DFT results

- Al1 P1 Ru3 Y1 in P-6m2, hexagonal: PET-OMat-S (machine-learned potential) E_f -0.54 eV atom⁻¹